DFT results

| Formula | Case | Method | Result |
|---|---|---|---|
| first intermediate in the aqueous cleavage of the Si-O bond of Si(C6H5)(OH)2-OSiH3 (a cluster model of a low-k film or a silane's monolayer) by HF with H3O⁺ | 3 further explicit waters, etchant at 1 mol/L, its parts already together, associative path; at this point: adduct | ωB97M-V/SMD//B3LYP-D4 | Si–O(leaving group) Wiberg bond index 0.72; charge of the central Si in Knizia's intrinsic atomic orbital scheme 1.83 e; IAO partial charge of the leaving oxygen atom -1.01 e; Wiberg bond order (WBO) of the new silicon–fluorine bond 0.51 |
| the intermediate in the aqueous cleavage of the Si-O bond of Si(CH3)(OH)2-OSiH3 (a cluster model of a low-k organosilicate) by water (helped by acetic acid) | 3 further explicit waters, etchant at 1 mol/L, associative path; at this point: adduct | ωB97M-V/SMD//B3LYP-D4 | Si–O(leaving group) Wiberg bond index 0.54; charge of the central Si in Knizia's intrinsic atomic orbital scheme 1.77 e; IAO partial charge of the leaving oxygen atom -1.00 e |